Calculations on ScNi2Ga [No. 63] with HSE (remark: doubtful: it includes the strain energy of another functional's geometry) yield a formation energy of -0.52 eV per atom.